DFT results

r2SCAN+rVV10 gives Y5As4Te [Immm] a bulk modulus B0 of 81 GPa.
r2SCAN meta-GGA gives Rb2ScSi4O10F [I4/m] a minimum silicon–oxygen bond distance d_min of 1.58 Å, a minimum scandium–fluorine bond distance d_min of 2.02 Å and a minimum rubidium–oxygen bond distance d_min of 2.92 Å.